First-principles data

Compound & Symmetry & Case & Method & Remark & Result \\
\hline
ScAuGa & C2/m & - & TM & - & calculated band gap 0.00 eV \\
SrO2 & Pnma & at 10 GPa & DFT-PBEsol & doubtful & hole mass (harmonic mean over directions) 1.799 m_e \\
PdSi$_3$P$_4$ & No. 121 & - & DFT-r2SCAN & - & energy of formation -0.25 eV per atom \\
Ta$_4$Zr$_3$C$_7$ & No. 160 & -4.5% biaxial strain in the (0001) plane & LAK & - & density of states within about 0.4 eV of the Fermi level 0.237 states/eV per atom \\
AlCoNbLi & No. 216 & -2.4% uniaxial strain along [110] & SG4 & - & onset of strong absorption (10 per μm) 1.237 eV; reflectance at 589 nm 69.22 %; refractive index at 589 nm 5.811; extinction coefficient at 589 nm 5.396; refractive index at 193 nm 1.828; extinction coefficient at 193 nm 2.587 \\
PdCo$_3$ & No. 187 & no spin & DFT (LDA) & - & calculated band gap 0.00 eV \\
SnGe$_4$SiN$_8$ & No. 6 & - & DFT-PBEsol & - & hole mass (harmonic mean over directions) 1.375 m_e \\
GaZn$_2$Ca & No. 166 & on the lattice of CaCu2Ga & DFT-HSE06 & - & bulk modulus 62 GPa \\
GaCuBeSe$_3$ & No. 9 & - & DFT-r2SCAN & - & energy of formation -0.67 eV per atom \\
TaY$_2$As$_3$O & No. 71 & - & DFT-HSE06 & - & energy of formation -1.43 eV per atom \\
V2CoNi2Si4 & P3m1 & - & DFT-PBEsol & - & energy of formation -0.26 eV per atom \\
AlNiSc$_2$O$_6$ & No. 146 & - & PBEsol+SOC & - & density of states within about 0.2 eV of the Fermi level 0.421 states/eV per atom; largest spin moment on one atom 0.743 μB; largest orbital moment on one atom, in size 0.055 μB \\
Mo$_3$VS$_7$Se & No. 8 & -3% uniaxial strain along [001] & r2SCAN+D3(BJ) & - & longest distance from Se to its first shell of neighbours 2.517 Å; mean transverse strain 0.611 % \\
GaRh$_8$ & No. 139 & - & PET-OMat-S (machine-learned potential) & - & lowest optical phonon at the zone centre (negative if imaginary) 123.5 cm⁻¹ \\
PbPt$_5$Ge & No. 123 & - & DFT-r2SCAN & - & density 17.64 g/cm³; mean distance to the nearest neighbour 2.610 Å; lattice constant a 4.036 Å; lattice constant c 7.255 Å; mean distance from the Pb site to its 12 nearest neighbours 2.908 Å \\
BiAsS & No. 62 & - & DFT-HSE06 & - & calculated band gap 0.00 eV \\